{"formula": "Ta3V2Re6Si", "sg": "#65", "xc": "PET-MAD-S 1.6 (machine-learned potential)", "incompressibility [GPa]": 218}
{"formula": "CaPd2Au4", "sg": "#139", "xc": "PET-MAD-S 1.6 (machine-learned potential)", "incompressibility [GPa]": 110}
{"formula": "Fe6CoNi3", "sg": "P4mm", "xc": "SevenNet-l3i5 (machine-learned potential)", "incompressibility [GPa]": 89}
{"formula": "Pd4Cu3Al2", "sg": "#164", "xc": "PET-OMat-S (machine-learned potential)", "incompressibility [GPa]": 152}
{"formula": "LaRhGa4Ge2", "sg": "P4/mmm", "xc": "r2SCAN", "incompressibility [GPa]": 93}
{"formula": "IrNi5Zn4", "sg": "#123", "xc": "PBEsol", "incompressibility [GPa]": 193}
{"formula": "CoPt3Se6", "sg": "#148", "xc": "r2SCAN", "incompressibility [GPa]": 68}
{"formula": "CoNiAl12", "sg": "#2", "xc": "MEAM (force field)", "incompressibility [GPa]": 88}
{"formula": "Hf2ZrCo3", "sg": "#123", "xc": "r2SCAN", "remark": "doubtful", "incompressibility [GPa]": 145}
{"formula": "V5Ga2Si", "sg": "I4/mcm", "xc": "PBEsol", "incompressibility [GPa]": 184}
{"formula": "Rb2GeF6", "sg": "P-3m1", "xc": "SevenNet-0 (machine-learned potential)", "incompressibility [GPa]": 20}
{"formula": "Sr2CaGa2Ge2", "sg": "Immm", "xc": "PBEsol", "incompressibility [GPa]": 45}
{"formula": "Sc4PdNi2Zn", "sg": "R-3m", "xc": "PET-OMat-S (machine-learned potential)", "incompressibility [GPa]": 98}
{"formula": "ScBi3S6", "sg": "#148", "xc": "r2SCAN", "incompressibility [GPa]": 49}
{"formula": "PtAg2Cu4", "sg": "#160", "xc": "PBEsol", "incompressibility [GPa]": 163}
{"formula": "MoCo2Al", "sg": "#123", "xc": "EAM (force field)", "remark": "doubtful: it relaxed to a cell whose proportions differ from the given one's by over 8%", "incompressibility [GPa]": 108}
{"formula": "Zr8Zn4InGa3", "sg": "#71", "xc": "MACE-MPA-0 (machine-learned potential)", "incompressibility [GPa]": 97}
{"formula": "Ga4AlIn3As4Sb4", "sg": "#8", "xc": "PET-OMAD-S (machine-learned potential)", "incompressibility [GPa]": 46}
{"formula": "V6Cr4MoIn", "sg": "Immm", "xc": "PBEsol", "incompressibility [GPa]": 212}
{"formula": "Cd3ZnS3Te", "sg": "#156", "xc": "PBEsol", "incompressibility [GPa]": 56}
{"formula": "Y8Ti", "sg": "I4/mmm", "xc": "PET-MAD-S 1.6 (machine-learned potential)", "incompressibility [GPa]": 39}
{"formula": "CsRbNa4Ag6P4", "sg": "P2/m", "xc": "PET-OMat-S (machine-learned potential)", "incompressibility [GPa]": 26}
{"formula": "CaCuIn", "sg": "#189", "xc": "PET-OMat-S (machine-learned potential)", "incompressibility [GPa]": 49}
{"formula": "Ca4Nb4SnGe3", "sg": "#38", "xc": "PET-MAD-S 1.6 (machine-learned potential)", "incompressibility [GPa]": 69}
{"formula": "Pd2CuIn4", "sg": "R-3m", "xc": "SevenNet-l3i5 (machine-learned potential)", "incompressibility [GPa]": 67}
{"formula": "Ta2NbMo9", "sg": "Immm", "xc": "r2SCAN", "incompressibility [GPa]": 254}
{"formula": "TaW4Mo4", "sg": "#139", "xc": "PBEsol", "incompressibility [GPa]": 293}
{"formula": "Sc3VO6", "sg": "R3", "xc": "PET-OMat-S (machine-learned potential)", "incompressibility [GPa]": 176}
{"formula": "NbIr3", "sg": "#166", "xc": "r2SCAN", "incompressibility [GPa]": 339}
{"formula": "CoPt2Ni", "sg": "#166", "xc": "EAM (force field)", "incompressibility [GPa]": 222}
{"formula": "FeCoPd2As2", "sg": "#115", "xc": "PBEsol", "incompressibility [GPa]": 186}
{"formula": "Ru6Pt", "sg": "#164", "xc": "GFN1-xTB (tight binding)", "incompressibility [GPa]": 180}